Crystal  Symmetry  System  Functional  Energy relative to the unstrained cell [meV/atom]  Mean in-plane stress, positive in tension [GPa]
trigonal Cd1 Se1 Te1 Zn1  #156  biaxial ε$_{∥}$ = -4.5%, (0001) plane  Stillinger-Weber (force field)  42.10  -6.175